DFT (r2SCAN) run on anatase-type ZrO2 (space group I41/amd), (110) surface, 8.5 Å film finished: electron affinity = 2.45 eV [expt.: ZrO2 (phase not stated): electron affinity = 2.4 eV]